At the RPBE//r²SCAN+rVV10 level, the reaction Si-H* + AlMe2Cl → Si-Me* + AlHMeCl (ligand's swap with surface hydrogen) on H:Si(100)-2×1 with both atoms of every dimer singly terminated (simulation cell of area 1.18 nm²) (remark: not checked against measurements) shows an E$_{ads}$ before reaction (negative = bound) of 0.20 eV, an E$_{rxn}$ (non-interacting reactants to non-interacting products) of 0.15 eV, a pre-desorption reaction energy E$_{rxn}$ (vs. separated reactants) of 0.59 eV and an E$_{des}$ of the gas-phase product of -0.43 eV.